Within optB88-vdW//r2SCAN+rVV10, hydridodimethylaluminium adsorbed on a full inhibitor layer of butanethiol (bound by BuSH → C4H9S* + ½ H2; 5.6 per nm²), less one molecule per cell, on clean TiN(100) (cell footprint 1.78 nm²) (remark: not checked against measurements; the reference layer relaxed to a lower form) is found to have a ΔE_ads for the molecularly adsorbed state (negative = stable) of -1.10 eV. Within transition-state theory on rev-vdW-DF2//r2SCAN+rVV10, the reaction [C6H8]H* + RuO4 → [C6H8]ORuO2(OH)* at a full inhibitor layer of 1-hexyne (bound by BuCCH → C6H9* + ½ H2; 6.3 per nm²) on clean Ru(0001) (1.57 nm² supercell, gas pressure 10 Pa) (remark: not checked against measurements; an unconfirmed saddle; with estimated vibrations) is found to have a log10 of the reverse rate constant in s⁻¹ at 250 °C of -4.1 and a decadic logarithm of the reaction probability per incident molecule at 250 °C of -9.6. Within transition-state theory on rev-vdW-DF2//r2SCAN+rVV10, the reaction [C6H5N]H* + HfCl4 → [C6H5N]HfCl3* + HCl at a full inhibitor layer of aniline (bound by aniline → C6H6N* + H*; 1.7 per nm²), less one molecule per cell, on bare a-HfO2 (1.19 nm² supercell, gas pressure 10 Pa) (remark: not checked against measurements; from a constrained structure, not a true saddle; one patch of a glass that a learned potential made; the reference layer relaxed to a lower form; the true top may be higher; with estimated vibrations) is found to have an Arrhenius activation energy of the surface reaction starting from the adsorbed state at 250 °C of 1.75 eV, a decadic logarithm of the rate coefficient in s⁻¹ for reaction out of the adsorbed state at 250 °C of -3.7 and a decadic logarithm of the reaction probability per incident molecule at 250 °C of 0.0. Within transition-state theory on rev-vdW-DF2//r2SCAN+rVV10, the reaction MoCl5 → MoCl4* + Cl* at a full inhibitor layer of butanethiol (bound by BuSH → C4H9S* + ½ H2; 5.6 per nm²), less one molecule per cell, on bare Cu(110) (1.08 nm² cell, gas at 10 Pa) (remark: not checked against measurements; from a constrained structure, not a true saddle; the inhibitors move aside, over an unknown barrier; the top may be a constrained point on the way into the layer; with estimated vibrations) is found to have a log10 of the reverse rate constant in s⁻¹ at 400 °C of 1.6 and a decadic logarithm of the reaction probability per incident molecule at 400 °C of -1.3.